First-principles data

| compound | space group | system | functional | surface energy [J/m²] |
|---|---|---|---|---|
| Ag3Te2(001) slab | P-42_1m | 20.5 Å thick | GGA-PBEsol | 0.30 |